Relaxed structures from a DFT study of interstitial O near the interface of SiO2 on the polar faces of 4H-SiC

They can include metastable forms and reference structures, such as a clean host or a free molecule. Learned potentials proposed many of the starting structures, and made any amorphous part.

A periodic cell (C182H16O127Si240, charge +2), relaxed in HSE06:
565
Lattice="10.6704 11.089 0 -11.524 11.089 0 -0.8096 0.6209 25.9901" pbc="T T T"
C 0.78 4.751 0.272
C 3.999 4.649 0.53
C 3.64 15.723 0.504
C 4.506 12.73 0.649
C 2.753 18.698 0.629
O 1.21 5.916 0.719
C -4.918 6.854 0.705
C 6.138 6.866 0.713
C 3.191 7.69 0.659
C -2.818 9.038 0.708
C 8.26 9.018 0.706
C -3.566 12.141 0.741
C 7.491 12.092 0.747
C -6.598 12.719 0.661
C 0.54 16.39 0.727
C 1.907 2.278 0.754
C -1.162 2.961 0.759
C -1.822 6.021 0.763
C 0.184 8.388 0.814
C -5.79 9.813 0.786
C 5.302 9.833 0.788
C -8.773 10.52 0.761
C 2.32 10.591 0.765
C -0.681 11.243 0.775
C 10.413 11.171 0.767
C 1.457 13.486 0.766
C -1.522 14.156 0.801
C -4.511 14.98 0.786
C 6.609 14.975 0.78
C -2.347 17.159 0.811
C -0.243 19.363 0.811
Si 3.199 13.994 1.239
Si 2.325 16.933 1.176
Si 2.96 5.995 1.307
Si -6.215 8.081 1.338
Si -4.07 10.334 1.284
Si 7.023 10.306 1.291
Si -7.901 13.963 1.262
Si -5.782 16.224 1.32
Si 5.307 16.214 1.3
Si 0.526 3.296 1.392
Si -2.363 4.287 1.393
Si -3.237 7.333 1.352
Si 4.906 8.126 1.356
Si 1.91 8.884 1.378
Si -1.139 9.573 1.399
Si -7.066 11.03 1.372
Si 4.037 11.063 1.373
Si -10.065 11.661 1.398
Si 1.029 11.778 1.393
Si -4.934 13.263 1.367
Si 6.157 13.258 1.369
Si 0.174 14.677 1.397
Si -2.796 15.416 1.4
Si -0.656 17.664 1.448
Si -3.674 18.404 1.361
Si 1.473 19.875 1.352
Si -1.55 20.558 1.383
Si -0.296 6.792 1.5
Si 9.16 12.376 1.502
Si -1.903 12.481 1.514
C 2.325 16.929 3.126
C 0.618 3.615 3.211
C -2.359 4.357 3.249
C 2.771 5.864 3.158
C -3.209 7.318 3.226
C -6.216 8.069 3.217
C 4.882 8.083 3.232
C 1.908 8.826 3.248
C -4.065 10.316 3.196
C 7.032 10.31 3.201
C -7.065 11.031 3.245
C 4.036 11.044 3.247
C -4.935 13.241 3.245
C 6.165 13.243 3.244
C -7.908 13.983 3.167
C 3.195 13.991 3.164
C -5.799 16.203 3.209
C 5.303 16.201 3.195
C -3.653 18.407 3.24
C 1.479 19.885 3.236
C -0.21 6.588 3.284
C -1.101 9.539 3.27
C -10.059 11.742 3.265
C 1.041 11.768 3.267
C -1.926 12.486 3.344
C 9.169 12.467 3.329
C 0.19 14.701 3.27
C -2.793 15.449 3.269
C -0.65 17.657 3.297
C -1.528 20.601 3.262
Si 2.35 4.121 3.817
Si -4.509 8.576 3.838
Si 1.913 15.216 3.829
Si 4.019 17.429 3.828
Si 0.203 1.874 3.924
Si -0.661 4.844 3.876
Si -3.664 5.595 3.855
Si 4.481 6.357 3.866
Si 1.511 7.105 3.877
Si -1.53 7.833 3.91
Si 6.599 8.575 3.856
Si -7.492 9.3 3.872
Si 3.615 9.324 3.886
Si 0.616 10.049 3.899
Si 8.724 10.738 3.912
Si -2.38 10.767 3.915
Si -5.357 11.518 3.871
Si 5.745 11.52 3.874
Si -8.341 12.255 3.867
Si 2.758 12.277 3.867
Si -0.219 12.994 3.933
Si -3.23 13.728 3.903
Si 7.867 13.716 3.894
Si -6.213 14.474 3.858
Si 4.879 14.479 3.852
Si -1.081 15.933 3.902
Si -4.081 16.684 3.869
Si 1.07 18.153 3.86
Si -1.943 18.886 3.898
Si 0.188 21.096 3.892
C 2.339 4.129 5.716
C -0.649 4.853 5.746
C -3.653 5.597 5.738
C 4.458 6.349 5.745
C 1.495 7.08 5.749
C -4.505 8.566 5.731
C 6.592 8.568 5.744
C -6.215 14.472 5.747
C 4.886 14.472 5.744
C 1.917 15.215 5.734
C 4.027 17.433 5.726
C 1.067 18.16 5.749
C 0.201 1.902 5.784
C -1.511 7.811 5.772
C -7.49 9.303 5.759
C 3.609 9.309 5.768
C 0.621 10.036 5.781
C -2.376 10.759 5.785
C 8.725 10.754 5.782
C -5.357 11.506 5.755
C 5.744 11.508 5.757
C -8.342 12.261 5.758
C 2.758 12.265 5.763
C -0.227 12.989 5.8
C -3.231 13.724 5.776
C 7.872 13.723 5.765
C -1.083 15.938 5.774
C -4.083 16.686 5.752
C -1.941 18.895 5.774
C 0.193 21.115 5.777
Si 0.64 3.631 6.379
Si -2.369 4.363 6.369
Si 2.764 5.846 6.389
Si -0.215 6.581 6.375
Si -3.236 7.329 6.366
Si -6.213 8.066 6.374
Si 4.889 8.075 6.388
Si 1.909 8.809 6.402
Si -1.087 9.541 6.41
Si -4.084 10.279 6.403
Si 7.016 10.28 6.407
Si -7.06 11.024 6.396
Si 4.038 11.034 6.401
Si -10.042 11.754 6.406
Si 1.056 11.766 6.414
Si -1.946 12.489 6.395
Si 9.15 12.484 6.388
Si -4.939 13.226 6.386
Si 6.158 13.229 6.382
Si -7.912 13.98 6.389
Si 3.186 13.985 6.394
Si 0.214 14.72 6.388
Si -2.796 15.451 6.383
Si -5.79 16.199 6.375
Si 5.301 16.202 6.363
Si 2.336 16.932 6.388
Si -0.642 17.666 6.378
Si -3.658 18.417 6.374
Si 1.482 19.883 6.395
Si -1.514 20.617 6.408
C 0.646 3.631 8.248
C -2.362 4.361 8.239
C -5.369 5.115 8.239
C -0.211 6.583 8.24
C -3.234 7.335 8.233
C -5.797 16.202 8.247
C -0.637 17.672 8.247
C -3.661 18.423 8.241
C 2.759 5.843 8.276
C -6.209 8.066 8.262
C 4.888 8.068 8.271
C -9.189 8.798 8.278
C 1.908 8.8 8.281
C -1.085 9.538 8.283
C -4.084 10.282 8.286
C 7.015 10.283 8.289
C -7.063 11.023 8.285
C 4.036 11.025 8.289
C -10.046 11.762 8.287
C 1.054 11.763 8.295
C -1.947 12.483 8.26
C 9.152 12.482 8.252
C -4.944 13.217 8.26
C 6.156 13.218 8.257
C -7.912 13.978 8.279
C 3.189 13.977 8.285
C 0.22 14.72 8.26
C -2.792 15.448 8.252
C 2.334 16.932 8.279
C -1.512 20.625 8.283
Si -1.056 3.107 8.847
Si -1.934 6.117 8.824
Si -4.53 14.947 8.841
Si 6.566 14.95 8.834
Si -2.359 17.206 8.83
Si 1.054 5.348 8.912
Si -4.933 6.834 8.89
Si -7.907 7.567 8.919
Si 3.19 7.568 8.921
Si 0.199 8.304 8.904
Si -2.801 9.049 8.906
Si -5.789 9.785 8.925
Si 5.31 9.788 8.93
Si -8.765 10.523 8.917
Si 2.333 10.528 8.922
Si -11.761 11.267 8.91
Si -0.663 11.271 8.914
Si -3.649 12.009 8.921
Si 7.449 12.01 8.919
Si -6.642 12.742 8.943
Si 4.458 12.745 8.945
Si -9.614 13.491 8.924
Si 1.485 13.494 8.931
Si -1.481 14.197 8.855
Si -7.489 15.698 8.921
Si 3.609 15.7 8.921
Si 0.628 16.437 8.916
Si -5.358 17.922 8.896
Si -0.227 19.39 8.905
Si -3.226 20.136 8.909
C -1.042 3.095 10.702
C -1.933 6.122 10.666
C -1.469 14.183 10.709
C -4.54 14.937 10.685
C 6.558 14.938 10.679
C -2.36 17.211 10.673
C 1.053 5.343 10.814
C -4.93 6.832 10.78
C -7.902 7.569 10.819
C 3.194 7.568 10.819
C 0.195 8.295 10.787
C -2.801 9.046 10.794
C -5.788 9.785 10.823
C 5.31 9.786 10.826
C -8.769 10.526 10.8
C 2.329 10.526 10.803
C -11.765 11.276 10.795
C -0.667 11.276 10.798
C -3.645 12.013 10.824
C 7.453 12.014 10.822
C -9.616 13.5 10.823
C 1.483 13.5 10.83
C -7.485 15.699 10.82
C 3.614 15.699 10.821
C 0.627 16.432 10.819
C -5.357 17.92 10.785
C -0.231 19.385 10.789
C -3.228 20.135 10.796
C -6.644 12.741 10.865
C 4.455 12.741 10.867
Si -2.363 4.355 11.089
Si -2.79 15.444 11.094
Si -5.324 5.094 11.387
Si -0.257 6.562 11.396
Si -3.214 7.3 11.387
Si -9.199 8.8 11.419
Si 1.897 8.8 11.419
Si -1.083 9.544 11.395
Si -4.077 10.281 11.441
Si 7.022 10.282 11.441
Si -10.052 11.766 11.406
Si 1.046 11.767 11.41
Si -5.751 16.182 11.39
Si -0.683 17.651 11.399
Si -3.64 18.389 11.39
Si -1.509 20.633 11.396
Si -1.509 1.427 11.453
Si 0.604 3.623 11.455
Si 2.765 5.844 11.454
Si -6.195 8.061 11.465
Si 4.902 8.062 11.467
Si -7.075 10.999 11.481
Si 4.022 11 11.483
Si -1.937 12.516 11.457
Si -4.918 13.254 11.453
Si 6.181 13.255 11.451
Si -7.923 13.991 11.5
Si 3.176 13.992 11.503
Si 0.178 14.712 11.46
Si 2.339 16.934 11.455
C -2.357 4.338 12.81
C -2.784 15.427 12.815
C -5.278 5.081 13.263
C -0.285 6.531 13.291
C -3.195 7.268 13.277
C -9.218 8.796 13.29
C 1.878 8.796 13.289
C -1.081 9.557 13.26
C -4.077 10.28 13.325
C 7.02 10.281 13.325
C -10.047 11.768 13.259
C 1.049 11.767 13.263
C -5.706 16.17 13.265
C -0.711 17.62 13.295
C -3.622 18.358 13.281
C -1.507 20.647 13.26
C -1.514 1.453 13.424
C 0.564 3.626 13.403
C 2.784 5.859 13.353
C -6.177 8.055 13.402
C 4.92 8.056 13.403
C -7.077 10.98 13.399
C 4.019 10.981 13.4
C -1.941 12.541 13.427
C -4.903 13.267 13.38
C 6.195 13.267 13.378
C 0.137 14.715 13.408
C 2.359 16.948 13.355
C -7.942 14.011 13.457
C 3.156 14.011 13.46
Si -0.903 4.792 13.839
Si -3.458 5.436 13.786
Si -1.501 7.813 13.842
Si -1.33 15.882 13.844
Si -3.885 16.525 13.79
Si -1.927 18.903 13.844
Si -2.741 2.881 13.869
Si -6.541 6.298 13.919
Si 4.555 6.298 13.919
Si 1.421 7.071 13.891
Si -10.478 10.046 13.88
Si 0.618 10.046 13.881
Si -2.368 10.775 13.927
Si 8.73 10.775 13.926
Si -3.168 13.97 13.873
Si 0.995 18.161 13.893
Si 0.225 1.873 13.988
Si 2.246 4.196 14.037
Si -4.432 8.526 13.957
Si 6.665 8.527 13.959
Si -7.541 9.214 14.032
Si 3.555 9.215 14.032
Si -5.355 11.518 13.964
Si 5.742 11.519 13.962
Si -8.363 12.237 13.958
Si 2.734 12.237 13.962
Si -0.203 12.962 13.993
Si -6.176 14.504 13.958
Si 4.923 14.504 13.958
Si 1.82 15.286 14.041
C -2.376 4.407 15.126
C -2.805 15.496 15.13
H 1.259 7.141 15.337
H 0.836 18.232 15.34
O -6.301 6.161 15.546
O 4.79 6.16 15.546
O -1.557 7.942 15.471
O -10.426 10.216 15.522
O 0.669 10.212 15.524
O -1.982 19.035 15.472
O 0.425 1.658 15.647
O -4.103 8.56 15.586
O 6.995 8.563 15.587
O -7.77 8.936 15.648
O 3.322 8.938 15.647
O -2.361 10.511 15.555
O 8.737 10.514 15.555
O -5.463 11.53 15.579
O 5.628 11.531 15.577
O -8.573 12.12 15.586
O 2.522 12.116 15.591
O -6.014 14.718 15.586
O 5.087 14.718 15.587
O 1.988 4.483 15.653
O -0.003 12.744 15.651
O 1.564 15.575 15.655
Si -2.608 9.002 16.12
Si -3.034 20.093 16.122
H -2.394 4.447 16.21
Si -9.996 11.634 16.212
Si 1.098 11.63 16.215
H -2.822 15.537 16.215
Si -6.342 16.002 16.514
Si 4.756 16.002 16.514
H -0.701 1.76 17.083
Si 2.398 5.136 17.086
O 2.437 6.749 17.081
Si -8.026 8.246 17.108
Si 3.071 8.244 17.106
Si -5.308 11.84 17.142
Si 5.787 11.832 17.14
H -1.127 12.847 17.094
Si 1.971 16.224 17.091
O 2.014 17.838 17.086
O -4.077 12.864 17.32
O 7.018 12.858 17.313
O -7.649 15.659 17.399
O 3.45 15.659 17.4
O -5.258 16.366 17.648
O -4.833 5.273 17.654
O -2.346 8.945 17.689
O 4.458 12.543 17.749
O -6.639 12.556 17.74
O -2.771 20.036 17.689
O -6.573 8.193 17.801
O 4.527 8.184 17.79
O -9.878 11.497 17.813
O 1.213 11.486 17.816
O -1.082 1.55 17.945
O -5.039 10.41 17.866
O 6.065 10.401 17.855
O -1.512 12.631 17.952
O -9.025 9.098 18.055
O 2.072 9.09 18.059
O 1.507 4.595 18.326
O 1.079 15.676 18.324
Si -2.922 13.247 18.379
Si 8.173 13.239 18.372
O -2.396 3.772 18.504
O -2.812 14.868 18.506
Si -5.528 9.074 18.642
Si 5.575 9.064 18.629
O -2.16 6.476 18.701
O -2.575 17.567 18.703
Si -2.715 7.985 18.927
Si -9.623 10.322 18.926
Si 1.473 10.314 18.93
Si -3.135 19.073 18.927
O -4.323 8.077 19.045
O -4.746 19.157 19.035
Si -6.969 13.311 19.137
Si 4.12 13.301 19.143
Si -5.236 5.034 19.244
Si -5.648 16.131 19.242
O -8.531 13.698 19.28
O 2.559 13.687 19.273
O -6.046 14.58 19.416
O 5.047 14.569 19.418
Si -2.423 5.069 19.468
Si -2.832 16.162 19.479
Si 1.886 3.71 19.638
Si 1.457 14.795 19.642
H -6.283 5.932 19.72
O 0.072 10.011 19.67
H -6.698 17.029 19.717
O -0.359 21.113 19.653
O 7.741 12.539 19.769
O -3.359 12.554 19.778
O -6.231 9.56 20
O 4.864 9.552 19.981
O -3.89 5.228 20.13
O -8.588 10.663 20.148
O -4.306 16.322 20.127
O 0.531 3.003 20.177
O 2.507 10.651 20.153
O 0.102 14.094 20.185
O -2.047 8.579 20.262
O 4.526 12.249 20.293
O -6.564 12.257 20.283
O -2.475 19.675 20.259
O -1.332 4.844 20.638
O -1.744 15.938 20.646
Si -7.044 10.772 20.66
Si 4.054 10.757 20.656
Si -1.02 9.69 20.808
Si -1.432 20.771 20.806
O 2.419 4.654 20.883
O 2.01 15.738 20.871
Si -0.529 3.582 21.257
O -1.867 10.97 21.31
O 9.244 10.966 21.312
Si 8.241 12.237 21.263
Si -2.856 12.258 21.272
Si -0.941 14.685 21.284
O -1.562 2.448 21.724
O -1.978 13.543 21.735
O 1.039 6.697 21.782
O 0.633 17.78 21.762
O -0.269 9.015 22.093
O -0.66 20.102 22.069
Si 1.628 5.232 22.168
O -6.595 10.7 22.221
O 4.511 10.658 22.213
O -4.175 12.033 22.211
O 6.922 12.016 22.203
Si 1.23 16.326 22.166
O 0.374 4.217 22.477
O -0.013 15.303 22.485
Si 0.16 7.631 22.753
Si -0.228 18.72 22.754
Si 5.616 11.511 23.044
O -1.206 6.756 23.119
Si -5.482 11.542 23.052
O -1.552 17.887 23.22
O 2.466 5.481 23.542
O 2.116 16.575 23.505
O 4.786 12.641 23.822
O -6.295 12.68 23.843
O 0.722 18.994 24.047
O -2.525 4.382 24.053
O 1.06 7.867 24.104
O -2.718 15.572 24.133
Si -1.765 5.797 24.247
O 3.72 14.79 24.241
O -1.413 1.996 24.32
O -6.008 5.997 24.32
O -7.152 8.19 24.285
O -4.399 8.247 24.312
O 3.877 8.152 24.288
O -8.723 10.102 24.335
O 2.313 10.09 24.333
O 6.158 10.641 24.287
O -4.951 10.655 24.29
O -11.105 11.266 24.345
O -1.776 13.15 24.334
O -7.453 14.792 24.273
O -6.484 17.077 24.334
O -4.886 19.324 24.297
O -2.394 10.402 24.362
O -0.016 11.274 24.358
O -8.898 12.656 24.389
O 2.208 12.667 24.373
O -2.819 21.43 24.352
Si -1.939 16.979 24.487
Si 3.644 5.181 24.613
Si 3.26 16.262 24.603
Si 3.662 13.29 24.748
Si -5.774 7.519 24.826
Si 5.283 7.513 24.833
Si -8.657 8.549 24.767
Si 2.389 8.549 24.773
Si -3.793 9.7 24.839
Si 7.296 9.657 24.838
Si -7.449 13.284 24.764
Si -9.601 11.302 24.908
Si 1.487 11.335 24.91
Si 9.615 11.597 24.89
Si -1.479 11.663 24.901
Si -2.424 3.038 25.028
O -0.317 5.312 25.053
Si -2.74 14.232 25.067
O -2.501 6.73 25.33
O -0.536 16.754 25.311
O -4.081 13.238 25.36
O 6.926 13.168 25.353
O -2.969 17.876 25.373
H 1.021 2.882 25.651
H -0.662 8.942 25.713
H -6.63 10.447 25.684
H 4.47 10.455 25.685
H 0.562 14.114 25.662
H -5.29 15.59 25.682
H 5.809 15.577 25.676
H -1.073 19.932 25.707
